When a (100) slab of Ru2CuO6 [P42/mnm, tetragonal] (4.5 Å slab) is calculated with PBEsol, the calculated energy band gap is 0.00 eV.
When MgAs2P2 [P21/c, monoclinic] is calculated with WC, the calculated energy band gap is 0.00 eV.
When Ga substituting for Hg in Ag2HgGeS2Se2 [C2] (1 in 4) is calculated with r²SCAN (remark: doubtful), the total spin magnetic moment of the cell is 0.223 μB and the maximum local spin moment is 0.023 μB.
When Mg4AlGa3S10 [Cm, monoclinic] is calculated with TM (remark: doubtful: it includes the strain energy of another functional's geometry), the Mg2Ga2S5–Mg2Al2S5 mixing energy (P-3m1 endmembers as reference) is 0.047 meV atom⁻¹.
We ran LDA on the neutral V_Ga defect (site 3 of 4) in InGa4NAs4 [Cm, monoclinic] (periodic cell with 30 atoms) (remark: doubtful) and found that its total spin magnetic moment of the cell is 0.409 μB and its maximum local spin moment is 0.079 μB.
When the neutral Nb_Al defect (next to 6 Al and 8 Ru) in Nb2Ru7Al5 [P2/m, monoclinic] (periodic cell with 28 atoms) is calculated with LDA (remark: doubtful: the average over energy may be far from the value at the Fermi level itself, and can even change the other way), the average DOS within approximately ±0.4 eV of the Fermi level is 0.449 states/eV per atom.
When the (101) surface of LuAu4 [I4/m] (10.5 Å film) is calculated with BLYP, the average DOS within approximately ±0.2 eV of the Fermi level is 0.363 states/eV per atom.
We ran PET-MAD-S 1.6 (machine-learned potential) on Fr2NiH2F2 [Fmmm, orthorhombic] (remark: doubtful: it relaxed to a cell whose proportions differ from the given one's by over 8%) and found that its ω_max(Γ) of the simulation cell is 1785 cm-1 and its Fr2NiH4–Fr2NiF4 mixing energy (I4/mmm endmembers as reference) is 8.383 meV atom⁻¹.